DD-r2SCANH with spin-orbit coupling predicts that Cd4Te2SeS (I-42m) has an offset of the lowest direct gap above the band gap computed with DD-r²SCANH of 0.00 eV.
r²SCAN predicts that bcc Zr has a calculated density of 6.61 g/cc, a decomposition energy (negative if stable) of 131 meV per atom, an atomisation energy per atom of 5.56 eV per atom and an electronic DOS g(E_F) of 1.69 per eV per atom. Experimentally, it has a density of 6.45 g/cm³ (β, high-temperature phase, first solid formed on freezing). Experimentally, Zr (P63/mmc) has a cohesive energy of 6.31 eV per atom (heat of atomization).